Simulation summary

lanthanum magnesium antimonide LaMg2Sb2 (P-3m1) by r²SCAN → resistivity ρ at 300 K 63.2 μΩ cm